Computed values

## Sr2Pt2Al (space group P2_1/c)
r2SCAN results
atomic volume: 23.9 Å³ per atom